DFT results

[RPBE] Mo impurity at the Σ5 (210)[001] symmetric tilt grain boundary in face-centered cubic Ir, one solute atom per 0.83 nm² (remark: only its sign in r2SCAN was checked against measurements; the fracture surfaces are metastable): Rice-Wang change in the work of separation per solute atom (negative if embrittling) (solute at its most stable site on either fracture surface) = -0.10 eV
[r2SCAN + a Boltzmann size-effect model] Cu2SrSi2 in I4/mmm, tetragonal, (100) top surface, current in that plane and perpendicular to [010], single crystal with fully diffuse surfaces (remark: not checked against measurements; its bulk resistivity comes from a calculation that missed its lab check): square-wire resistivity at 295 K (5 nm wide) = 24.7 μΩ cm, square-wire resistivity at 295 K (10 nm wide) = 16.2 μΩ cm, square-wire resistivity at 295 K (20 nm wide) = 11.8 μΩ cm
[r2SCAN with HSE06 band edges] HfZrO4 in P-1, Gd on Zr's site, an ordered alloy, in the growth that favours it most, with chemical potentials relative to the elements of -7.92 eV for Gd and -9.04 eV for Zr (remark: the guest's 4f shell is frozen; not checked against measurements): formation energy with Fermi level at valence band top (charge +1) = 1.41 eV, formation energy with Fermi level at valence band top (charge -1) = 2.84 eV, formation energy with Fermi level in mid gap = 0.15 eV
[scalar-relativistic MP2] isolated system of one neutral helium atom and one neutral ruthenium atom, lowest electronic state found, head-on collision, by centre-of-mass energy (remark: not checked against measurements; less sure, as one determinant describes the pair poorly): distance of closest approach (at 3000 eV) = 0.1505 Å
[r2SCAN-D4//ωB97X-D3(BJ)] gas-phase dissociative ionization e⁻ + SnCl3(dmae) → SnCl3 + dmae⁺ (rearranged) + 2 e⁻, dmae: 2-dimethylaminoethoxo (remark: not checked against measurements): thermochemical threshold energy at 0 K = 8.52 eV
[binary-encounter-Bethe (BEB) theory on Hartree-Fock orbitals with an ωB97M-V threshold] gaseous AsHF2, name: difluoroarsine (remark: not checked against measurements): total electron-impact ionization cross section at 100 eV = 5.24 Å², total electron-impact ionization cross section at 200 eV = 4.55 Å², total electron-impact ionization cross section at 500 eV = 2.89 Å², total electron-impact ionization cross section at 1000 eV = 1.81 Å²
[ωB97M-V without VV10//ωB97X-D3(BJ)] gaseous ZrH2, name: zirconium dihydride (remark: not checked against measurements): mean static electronic polarizability = 12.6 Å³
[r2SCAN + Landauer transport] Σ37 (610)[001] symmetric tilt grain boundary in fcc Cu (remark: this method missed its lab check): specific resistance = 0.0933 fΩ m², mean electron reflection probability = 9.50 %, Landauer conductance per area = 1.018 ×10¹⁵ S/m²
[HSE06-D3(BJ)//r2SCAN+rVV10] amorphous form of AlOF, reaction Al(acac)* + F* + Hacac(g) → Al(acac)2* + HF(g) at a top Al atom (originally bonded to 4 F and 2 O), in a rebuilt form of the surface, 1.39 nm² cell (remark: not checked against measurements; a state may be metastable; one site of one small amorphous model): reaction energy of the ligand's uptake = 0.52 eV
[detailed balance with unit sticking on rev-vdW-DF2] CH3OH* on Ni/Si-terminated NiSi(111) (remark: this method missed its lab check on binding energies): log10 of the desorption rate constant in s⁻¹ (200 °C) = 8.2, log10 of the desorption rate constant in s⁻¹ (300 °C) = 9.6, log10 of the desorption rate constant in s⁻¹ (400 °C) = 10.5
[r2SCAN-D4/SMD//B3LYP-D4] HF-induced Si–C bond rupture in Si(OH)2F-CH2SiH3 (a molecular model of SiC or SiCO) in aqueous media, 3 further explicit waters, etchant at 1 mol/L, direct path with no adduct (remark: this method missed its lab check; the change with temperature is unreliable): log10 of the Eyring rate per bond in s⁻¹ (80 °C, 1 mol/L of etchant) = -9.1
[r2SCAN-D4/SMD//B3LYP-D4] the aqueous cleavage of the Si-O bond of Si(OH)3-OSi(OH)3 (a cluster model of SiO2) by acid hydrolysis with H3O⁺, 4 further explicit waters, etchant at 1 mol/L, associative path (remark: this method missed its lab check; in ωB97M-V/SMD it lies below a neighboring minimum, so is no barrier from that side; probably too high, as the hydronium must stay beside the bond): Gibbs energy of the second transition state relative to the separated reactants (H transfer, 25 °C) = 66.3 kJ/mol